DFT results

Sb at the Si position (site 1 of 2) in MoSi₂C₃ (space group P3m1, No. 156) (with 25% antimony) was studied in DFT (PBE), where its average bond length at the dopant site (4 nearest neighbors) equals 2.404 Å and its ΔV_atom/V_atom equals 19.03 %.
Within DFT (PBE), Ga at the Si position in Si₄GeC₃ (space group P4̄3m, No. 215) (with 12.5% gallium) (remark: doubtful) is found to have an average bond length at the dopant site (4 nearest neighbors) of 2.147 Å.
Within DFT (PBEsol), Ga at the Si position (site 2 of 2) in HfSiC₂ (space group P3m1, No. 156) (substitution level 1/8) (remark: doubtful) is found to have an average bond length at the dopant site (4 nearest neighbors) of 2.092 Å.
Bi at the Si position (site 3 of 4) in SiO₂ (space group P1, No. 1) (with 12.5% bismuth) was studied in DFT (PBEsol), where its average bond length at the dopant site (4 nearest neighbors) equals 2.112 Å and its ΔV_atom/V_atom equals 0.826 %.